Formula, Case, Functional, Remark, Core-level Hf 4f7/2 binding-energy shift (relative to the substrate's own line) [eV]
bare monoclinic HfO2(001), "Hf atom (bonded to 4 Cl, and to 2 O of the surface) of intact adsorbed HfCl4, coverage 0.95 per nm²", HSE06 ΔSCF on r2SCAN+rVV10 geometries, "its lab check passed, but had no case like this; the surface is metastable, as it has a lower form; partly dissociated, with a bond stretched by over 18%; a bond of the surface opens; less sure for a transition metal in a compound", 0.31